a-HfO2 between two W(110) contacts (6.2 extra O/nm²), W atom (bonded to 3 O at 2.06 to 2.26 Å and 5 W at 2.69 to 3.20 Å; bonded to the added O; in the electrode's outer plane) at interstitial O (1.4 Å outside the electrode's outer plane) in a stack by PBEsol ΔSCF on r2SCAN geometries (remark: atoms' shifts narrowly missed their lab check; one small model of the interface; the stack has a lower, rebuilt form) => W 4f core-level shift relative to the same atom in the defect-free structure 0.35 eV, initial-state component of the W 4f CLS vs. the same atom in the defect-free cell 0.38 eV, screening part of the defect-induced W 4f core-level shift (same atom, with vs. without the defect) -0.03 eV
OH-terminated amorphous InGaZnO4 (6.9 OH nm⁻²), intact adsorbed RuCp2, θ = 0.86 nm⁻² by r2SCAN on r2SCAN+rVV10 geometries (remark: one small patch, and a learned potential made the glass; the surface is metastable, as it has a lower form) => adsorbate-induced VL shift vs. the surface before adsorption -0.31 eV
Ga dangling bond back-bonded to three As atoms near the Al2O3/In0.5Ga0.5As(110) interface, 1.2 Å into the In0.5Ga0.5As from interface 1, the upper (110) face of In0.5Ga0.5As against Al2O3, total charge 0, reaction: Ga-H → bare Ga + H on a nearby anion by RPBE + transition-state theory with a kT/h prefactor (remark: one path at one site in one model; not checked against measurements) => log10 kf (kf in s⁻¹, ZPE-corrected) at 125 °C -13.7, log10 kf (kf in s⁻¹, ZPE-corrected) at 400 °C -2.6, common logarithm of the zero-point-corrected back-reaction rate in s⁻¹ at 125 °C 6.0, common logarithm of the zero-point-corrected back-reaction rate in s⁻¹ at 400 °C 9.0
C in Fd-3m, vanadium (V, which isn't a vacancy) on C's site, charge 0, spin 1/2, about D2d symmetry, nucleus: C with 4 C at 1.51 to 1.56 Å, 2.56 Å from the atom with the most spin, mean of 4 alike by r2SCAN on HSE06 geometries (remark: in a test radical the isotropic part was over 25% off the all-electron value) => isotropic ¹³C hyperfine coupling constant 0.67 MHz, axial component b of the carbon-13 hyperfine tensor (A∥ = a + 2b) 0.93 MHz
surface-hydroxylated m-HfO2(-111) (2.3 OH_t and 2.3 OH_br per nm²), surface O atom (bonded to 2 Hf, and to Ge of the adsorbate; 0.7 Å below the adsorbate-free surface's top heavy atom) beside reacted GeCl4 (split into Cl3Ge (on Hf and O) and Cl (on Hf)), θ = 0.76 nm⁻² by r2SCAN ΔSCF on r2SCAN+rVV10 geometries (remark: its lab check passed, but had no case like this; other products may be lower) => O 1s core ionization energy (relative to the vacuum level of the surface with no adsorbate, calibrated using one experimental peak) 535.39 eV, ΔBE(O 1s) vs. the substrate peak 0.19 eV, initial-state component of the O 1s binding energy shift with respect to the substrate line -0.03 eV, ΔBE_final(O 1s) vs. substrate peak 0.22 eV
gallium arsenide (GaAs), substitutional Tc impurity at the Ga site, energetically preferred configuration in each charge state by HSE06 => isotropic elastic dipole in charge state 0 (positive for lattice expansion) -1.0 eV
gaseous Ga(OiPr)2, name: diisopropoxogallium by G0W0@ωB97X-D3(BJ)//ωB97X-D3(BJ) (remark: not checked against measurements) => ionization energy of occupied level 7, counted from the highest, degenerate levels grouped 12.8 eV, ionization energy of occupied level 8, counted from the highest, degenerate levels grouped 12.8 eV, ionization energy of occupied level 9, counted from the highest, degenerate levels grouped 13.4 eV, ionization energy of occupied level 10, counted from the highest, degenerate levels grouped 13.9 eV, ionization energy of occupied level 11, counted from the highest, degenerate levels grouped 14.2 eV, ionization energy of occupied level 12, counted from the highest, degenerate levels grouped 14.8 eV
(10-10) surface of LaCl3, reaction La* + 3 Cl* + C2H6(g) → La vacancy + LaCl2(C2H5)(g) + HCl(g) at a top La atom (originally bonded to 8 Cl), simulation cell with a 1.96 nm² cross-section parallel to the surface by ωB97M-V//r2SCAN+rVV10 (remark: r2SCAN+rVV10 missed its lab check on which materials etch) => overall ΔE per removed atom 8.05 eV
interstitial Sn in amorphous Ta3N5, averaged over the lowest-energy site in each cell by PBEsol on r2SCAN geometries (remark: not checked against measurements; a learned potential made the glass) => (4+/2+) defect level above the top of the valence band 0.88 eV
ordered Hf0.5Zr0.5O2 in Pc, #7, Si_Hf-Al_Hf pair, polar orthorhombic phase, Hf and Zr in alternate (001) planes, charge -1, atom: O with 1 Si at 1.66 Å, 1 Al at 1.88 Å and 1 Zr at 2.28 Å, 1.7 Å from the defect by HSE06 ΔSCF on r2SCAN geometries (remark: such values missed their lab check) => O 1s core-level shift relative to the same site in the perfect crystal 0.86 eV, O 1s core-level binding energy shift relative to the average over O sites in the perfect crystal 0.62 eV
MgAl2O4 spinel, Sn_Al center by r2SCAN with HSE06 band edges (remark: this method missed its lab check on levels) => zero-phonon line for hole capture in charge state -1 5.34 eV, Franck–Condon shift for hole capture at charge -1 1.60 eV, mean energy of the phonons coupled to hole capture by a centre of charge -1 60 meV, lower bound on the Huang–Rhys factor S for hole capture in charge state -1 26.6, classical barrier for nonradiative hole capture in charge state -1 2.17 eV, photoluminescence linewidth at room temperature for recombination of a valence-band hole with the defect in charge state -1 0.81 eV
La_Si close to the SiO2–Si3N4 interface, at a depth of 1.8 Å in amorphous SiO2 from interface 2, with 1 N and 3 O nearest neighbors by HISS (remark: one site in one model; the same calculation in HSE06 missed its lab check) => 0/-1 trap level above the valence band edge of amorphous Si3N4 0.87 eV